Computed values

crystal  case  functional  remark  size of the quadrupole coupling C_Q of ²H (mean over 61 sites) [MHz]  size of the quadrupole coupling C_Q of ²H (lowest of 61 sites) [MHz]  size of the quadrupole coupling C_Q of ²H (highest of 61 sites) [MHz]  scatter (1σ) of the size of the quadrupole coupling C_Q of ²H (over 61 sites) [MHz]  size of the quadrupole coupling C_Q of ²H (mean over the 4 sites where its O is bonded to 1 Ga and 1 Zn) [MHz]  size of the quadrupole coupling C_Q of ²H (mean over the 7 sites where its O is bonded to 1 Ga and 2 Zn) [MHz]
amorphous InGaZnO4 (a-InGaZnO4)  hydroxyl's H at interstitial H (charge +1)  r2SCAN  such values missed their lab check, which had only other elements; a learned potential made the glass; some sites aren't minima in HSE06; some sites include a lasting rearrangement of the glass  0.239  0.117  0.311  0.040  0.251  0.242